[ωB97X-D3(BJ)] gas-phase silylation NiCp2 + SiH4 → Ni(SiH3)Cp + CpH: Ni-Si distance (new bond in the first product) = 2.32 Å, Ni-Si Mayer bond order (new bond in the first product) = 0.95, Hirshfeld charge on the Ni in the first product = 0.20 e, H-C distance (new bond in the second product) = 1.11 Å, H-C Mayer bond order (new bond in the second product) = 0.92